DFT results

We ran PBEsol ΔSCF on r²SCAN geometries on a Ti atom (bonded to 5 N at 2.05 to 2.16 Å and 1 O at 2.18 Å; bonded to the added O; 2.4 Å into the electrode from the electrode's outer plane that the polarization points towards) at O on N's site (1.2 Å into the electrode from the electrode's outer plane that the polarization points towards) in a stack of orthorhombic Hf0.5Zr0.5O2 between TiN(111) electrodes (remark: atoms' shifts narrowly missed their lab check; one small model of the interface; the stack's own moments are left out) and found that its ΔE_B(Ti 2p) relative to the same atom in the defect-free system is 0.05 eV, its contribution of initial-state effects to the titanium 2p XPS shift compared with the same atom without the defect is 0.14 eV and its ΔE_B^final(Ti 2p), screening term only, vs. the same atom without the defect is -0.09 eV.